Computed values

According to r²SCAN+rVV10, the cubic Sc$_{3}$InN(100)/orthorhombic PtGeSe(010) interface has a shortest nearest-neighbor distance across the interface of 2.64 Å and an interfacial dipole energy of -2.18 eV.
According to r²SCAN+rVV10, R-3m Bi3Se4(0001) on F-43m AlSb(111)B has a shortest nearest-neighbor distance across the interface of 2.36 Å and an interfacial dipole energy of 0.293 eV.
According to r²SCAN+rVV10, Pm-3m YB6(111) on I41/amd YPO4(110) has a shortest nearest-neighbor distance across the interface of 1.66 Å and an interfacial dipole energy of 0.576 eV.
According to r²SCAN+rVV10, the orthorhombic nickel monosilicide (001)/tetragonal AlInP$_{2}$(100) [zincblende (110)] interface has a shortest nearest-neighbor distance across the interface of 2.21 Å and an interfacial dipole energy of -0.545 eV.
According to r²SCAN+rVV10, the cubic barium selenide (100)/silicon carbide (100) [F-43m] interface has a shortest nearest-neighbor distance across the interface of 2.02 Å.
According to r²SCAN+rVV10, the orthorhombic ruthenium diarsenide (010)/trigonal silica(10-10) interface has a shortest nearest-neighbor distance across the interface of 2.17 Å.
According to r²SCAN+rVV10, the trigonal titanium ditelluride (0001)/rock-salt lithium fluoride (100) interface has a shortest nearest-neighbor distance across the interface of 3.36 Å and an interfacial dipole energy of 0.416 eV.
According to r²SCAN+rVV10, the hexagonal rhenium(10-11)/cubic gallium phosphide (110) interface has a shortest nearest-neighbor distance across the interface of 2.27 Å and an interfacial dipole energy of 0.500 eV.
According to r²SCAN+rVV10, Fm-3m Rh(111) on F-43m AlAs(111)A has a shortest nearest-neighbor distance across the interface of 2.37 Å and an interfacial dipole energy of 0.0515 eV.
According to r²SCAN+rVV10, the monoclinic hafnium tritelluride (001)/orthorhombic zinc monoantimonide (001) interface has a shortest nearest-neighbor distance across the interface of 2.72 Å and an interfacial dipole energy of 0.139 eV.
At the r²SCAN+rVV10 level, the cubic cobalt monosilicide (100)/tetragonal Ca$_{4}$Sb$_{2}$O(001) interface shows a shortest nearest-neighbor distance across the interface of 2.56 Å and an interfacial dipole energy of 1.45 eV.
At the r²SCAN+rVV10 level, the tetragonal TaMoN(001)/cubic strontium titanate (100) interface shows a shortest nearest-neighbor distance across the interface of 2.08 Å and an interfacial dipole energy of -1.12 eV.